Computed values

- MoF6(ads) → MoF5(ads) + F(ads) on Mo(321) at a CO precoverage of 7.2 nm⁻², surface cell area 1.11 nm²: rev-vdW-DF2 (remark: this method missed its lab check on clean surfaces' barriers; the layer rearranges into a higher form than its reference, and a lower one may exist) transition-state level on the energy profile, with the gas-phase reactant as zero -1.66 eV